Crystal & Symmetry & System & Theory & Result & experiment \\
\hline
Sc-Co-Ga compound Sc2CoGa & P4/mmm & - & PBEsol & ρ_calc 5.506 g/cm³; mean distance to the closest neighbouring atom 2.736 angstrom; unit cell dimension a 3.171 angstrom; c 6.557 angstrom; ⟨dNN⟩ (Ga site, 14-fold coordination) 3.013 angstrom & - \\
Ga8N3Sb5 & P3m1 & - & r2SCAN & ρ_calc 5.725 g/cm³; mean distance to the closest neighbouring atom 2.285 angstrom; unit cell dimension a 3.968 angstrom; c 25.71 angstrom; ⟨dNN⟩ (N site, 4-fold coordination) 2.216 angstrom & - \\
ordered Sn0.625Ge0.375O & I4mm & - & r2SCAN & ρ_calc 5.933 g/cm³; mean distance to the closest neighbouring atom 2.114 angstrom; unit cell dimension a 7.440 angstrom; c 9.499 angstrom; ⟨dNN⟩ (Sn site, 4-fold coordination) 2.219 angstrom & - \\
Mg-Fe-Al compound Mg2Fe3Al & R-3m & - & PBEsol & ρ_calc 4.776 g/cm³; mean distance to the closest neighbouring atom 2.595 angstrom; unit cell dimension a 4.911 angstrom; c 12.14 angstrom; ⟨dNN⟩ (Al site, 6-fold coordination) 2.471 angstrom & - \\
Pb2LaTaO6 (lead lanthanum tantalum oxide) & R-3 & - & HSE06 & ρ_calc 8.862 g/cm³; mean distance to the closest neighbouring atom 2.144 angstrom; unit cell dimension a 6.200 angstrom; c 14.02 angstrom & - \\
TiB2 (titanium boride) & R-3m & - & r2SCAN & ρ_calc 4.111 g/cm³; mean distance to the closest neighbouring atom 1.921 angstrom; unit cell dimension a 3.022 angstrom; c 21.30 angstrom; ⟨dNN⟩ (Ti site, 10-fold coordination) 2.371 angstrom & TiB2 (hexagonal, hP3, P6/mmm): density = 4.5 g/cm³ \\
Hf-Cd-Mg compound HfCdMg2 & P4/mmm & - & PBEsol & ρ_calc 6.896 g/cm³; mean distance to the closest neighbouring atom 3.016 angstrom; unit cell dimension a 4.265 angstrom; c 4.493 angstrom; ⟨dNN⟩ (Hf site, 12-fold coordination) 3.071 angstrom & - \\
Ru3CuAl2 & P3m1 & - & r2SCAN & ρ_calc 8.614 g/cm³; mean distance to the closest neighbouring atom 2.591 angstrom; unit cell dimension a 2.736 angstrom; c 12.51 angstrom; ⟨dNN⟩ (Ru site, 12-fold coordination) 2.679 angstrom & - \\
Fe2YO (iron yttrium oxide) & Imma & - & PBEsol & ρ_calc 6.504 g/cm³; mean distance to the closest neighbouring atom 1.991 angstrom; unit cell dimension a 4.872 angstrom; c 6.546 angstrom; ⟨dNN⟩ (Y site, 20-fold coordination) 3.214 angstrom & - \\
Ga8B4AsPSb10 & Cm & - & r2SCAN & ρ_calc 5.572 g/cm³; mean distance to the closest neighbouring atom 2.418 angstrom; unit cell dimension a 40.78 angstrom; unit cell dimension b 4.061 angstrom; c 7.030 angstrom; β (conventional cell) 99.90 deg & - \\
ReVSe2Te2 & P-6m2 & - & rev-vdW-DF2 & ρ_calc 7.878 g/cm³; mean distance to the closest neighbouring atom 2.609 angstrom; unit cell dimension a 3.480 angstrom; c 13.07 angstrom; ⟨dNN⟩ (V site, 6-fold coordination) 2.679 angstrom & - \\
Ba4Zn6TlInSn8 & I-42m & - & r2SCAN & ρ_calc 6.773 g/cm³; mean distance to the closest neighbouring atom 2.952 angstrom; unit cell dimension a 6.907 angstrom; c 22.72 angstrom; ⟨dNN⟩ (In site, 4-fold coordination) 2.881 angstrom & - \\
Fe-Ga compound Fe2Ga & P-3m1 & - & r2SCAN & ρ_calc 8.105 g/cm³; mean distance to the closest neighbouring atom 2.491 angstrom; unit cell dimension a 4.094 angstrom; c 2.560 angstrom; ⟨dNN⟩ (Ga site, 14-fold coordination) 2.685 angstrom & - \\
Ir3Pt4 & Imm2 & - & r2SCAN & ρ_calc 21.73 g/cm³; mean distance to the closest neighbouring atom 2.717 angstrom; unit cell dimension a 2.765 angstrom; unit cell dimension b 3.876 angstrom; c 19.35 angstrom; ⟨dNN⟩ (Pt site, 12-fold coordination) 2.766 angstrom & - \\
Zr-Mo compound Zr3Mo13 & Amm2 & - & r2SCAN & ρ_calc 9.528 g/cm³; mean distance to the closest neighbouring atom 2.732 angstrom; unit cell dimension a 9.051 angstrom; unit cell dimension b 6.434 angstrom; c 9.104 angstrom; avg. 1NN shell distance (Zr site) 2.887 angstrom & - \\
Pd2Se3 (palladium selenide) & R-3m & - & r2SCAN+rVV10 & ρ_calc 7.875 g/cm³; mean distance to the closest neighbouring atom 2.525 angstrom; unit cell dimension a 3.703 angstrom; c 23.96 angstrom; avg. 1NN shell distance (Se site) 2.583 angstrom & - \\
Zr6Y2SO & Fm-3m & - & r2SCAN & ρ_calc 5.816 g/cm³; mean distance to the closest neighbouring atom 2.501 angstrom; unit cell dimension a 9.594 angstrom; ⟨dNN⟩ (Y site, 12-fold coordination) 3.396 angstrom & - \\
ordered In0.8Al0.2P0.6Sb0.4 & Imm2 & - & r2SCAN & ρ_calc 4.862 g/cm³; mean distance to the closest neighbouring atom 2.603 angstrom; unit cell dimension a 4.288 angstrom; unit cell dimension b 4.317 angstrom; c 30.35 angstrom; ⟨dNN⟩ (P site, 4-fold coordination) 2.566 angstrom & - \\
Mn-Ni compound MnNi2 & Pnma & - & PBEsol & ρ_calc 8.835 g/cm³; mean distance to the closest neighbouring atom 2.463 angstrom; unit cell dimension a 4.969 angstrom; unit cell dimension b 3.509 angstrom; c 7.431 angstrom; ⟨dNN⟩ (Ni site, 12-fold coordination) 2.480 angstrom & - \\
UCaO4 (uranium calcium oxide) & R-3m & - & r2SCAN & ρ_calc 7.443 g/cm³; mean distance to the closest neighbouring atom 2.151 angstrom; unit cell dimension a 3.874 angstrom; ⟨dNN⟩ (Ca site, 8-fold coordination) 2.432 angstrom & density = 7.45 g/cm³, a = 3.88, c = 17.5 Å \\
Au15AgSn4 & P4/mmm & - & PBEsol & ρ_calc 16.16 g/cm³; mean distance to the closest neighbouring atom 2.931 angstrom; unit cell dimension a 4.198 angstrom; c 20.63 angstrom; ⟨dNN⟩ (Au site, 12-fold coordination) 2.952 angstrom & - \\
ordered Mg0.25Cd0.75S0.625Se0.375 & P3m1 & - & r2SCAN & ρ_calc 4.474 g/cm³; mean distance to the closest neighbouring atom 2.535 angstrom; unit cell dimension a 4.193 angstrom; c 27.30 angstrom; ⟨dNN⟩ (Cd site, 4-fold coordination) 2.585 angstrom & - \\
ordered In0.625Ga0.375As & C2/m & - & r2SCAN & ρ_calc 6.699 g/cm³; mean distance to the closest neighbouring atom 2.718 angstrom; unit cell dimension a 13.59 angstrom; unit cell dimension b 7.868 angstrom; c 6.795 angstrom; β (conventional cell) 109.3 deg & - \\
Pd-Sn-Bi compound PdSnBi & R-3m & - & r2SCAN+D3(BJ) & ρ_calc 9.934 g/cm³; mean distance to the closest neighbouring atom 2.775 angstrom; unit cell dimension a 4.611 angstrom; c 23.64 angstrom; ⟨dNN⟩ (Pd site, 7-fold coordination) 2.825 angstrom & - \\
W2Se (tungsten selenide) & C2/m & - & PBEsol & ρ_calc 14.06 g/cm³; mean distance to the closest neighbouring atom 2.612 angstrom; unit cell dimension a 13.00 angstrom; unit cell dimension b 3.197 angstrom; c 10.15 angstrom; β (conventional cell) 90.93 deg & - \\
Sr2NiF6 & P-3m1 & - & HSE06 & ρ_calc 5.006 g/cm³; mean distance to the closest neighbouring atom 2.125 angstrom; unit cell dimension a 5.650 angstrom; c 4.175 angstrom; ⟨dNN⟩ (Sr site, 12-fold coordination) 2.709 angstrom & - \\
Be2ZnCd2SSe4 & Cm & Cm order with 67% unlike pairs & HSE06 & ρ_calc 4.986 g/cm³; mean distance to the closest neighbouring atom 2.312 angstrom & - \\
In-Mo compound InMo & P4/nmm & - & r2SCAN & ρ_calc 9.294 g/cm³; mean distance to the closest neighbouring atom 2.788 angstrom; unit cell dimension a 3.290 angstrom; c 6.957 angstrom; ⟨dNN⟩ (In site, 8-fold coordination) 3.024 angstrom & - \\
MgHf2O5 (magnesium hafnium oxide) & Cmcm & - & r2SCAN & ρ_calc 7.315 g/cm³; mean distance to the closest neighbouring atom 2.008 angstrom; unit cell dimension a 3.939 angstrom; unit cell dimension b 10.26 angstrom; c 10.36 angstrom; ⟨dNN⟩ (Hf site, 5-fold coordination) 2.052 angstrom & - \\
Pd-Co-Sn compound PdCoSn6 & R-3 & - & r2SCAN & ρ_calc 7.687 g/cm³; mean distance to the closest neighbouring atom 2.521 angstrom; unit cell dimension a 6.104 angstrom; c 17.63 angstrom; ⟨dNN⟩ (Co site, 6-fold coordination) 2.497 angstrom & - \\
B7N3As2Sb2 & R3m & - & r2SCAN & ρ_calc 5.174 g/cm³; mean distance to the closest neighbouring atom 1.810 angstrom; unit cell dimension a 3.227 angstrom; c 54.54 angstrom; ⟨dNN⟩ (N site, 4-fold coordination) 1.830 angstrom & - \\
BeCd5S5Se & Cm & - & r2SCAN & ρ_calc 4.697 g/cm³; mean distance to the closest neighbouring atom 2.413 angstrom; unit cell dimension a 15.12 angstrom; unit cell dimension b 4.028 angstrom; c 9.751 angstrom; β (conventional cell) 105.2 deg & - \\